DFT results

An ordered substitutional alloy with Be occupying 1/16 of the Ge sites in Ge (Fd-3m, No. 227) (neutral Ge15Be supercell, space group R3m, uniaxial tension along [111], all other stress components relaxed) was studied in r2SCAN, where its length of the most stretched Ge–Be bond at 0% tensile strain equals 2.274 angstrom, its length of the most stretched Ge–Be bond at 1% tensile strain equals 2.285 angstrom, its length of the most stretched Ge–Be bond at 2.5% tensile strain equals 2.293 angstrom, its length of the most stretched Ge–Be bond at 5% tensile strain equals 2.299 angstrom, its length of the most stretched Ge–Be bond at 7.5% tensile strain equals 2.324 angstrom and its length of the most stretched Ge–Be bond at 10% tensile strain equals 2.372 angstrom.